First-principles data

[HSE06 on r2SCAN geometries] InGaZnO4 in the amorphous phase, In atom (neighbours O at 2.11, 2.12 and 2.19 Å; H at 1.98 Å; nearest metal Zn at 2.99 Å; 1.94 Å from the defect) with the most spin in its sphere at an O vacancy holding one H (charge 0; as H on metal; the missing O was bonded to 2 In and 1 Zn; nearest metals In at 1.9 Å, In at 2.2 Å, Zn at 2.4 Å, Ga at 3.4 Å and Ga at 3.6 Å) (remark: a learned potential made the glass; it may ionize in a larger cell; this form is never the stable one in HSE06): net s spin on the atom (in its PAW sphere) = 0.189 electrons, net p spin on the atom (in its PAW sphere) = 0.056 electrons, net d spin on the atom (in its PAW sphere) = 0.004 electrons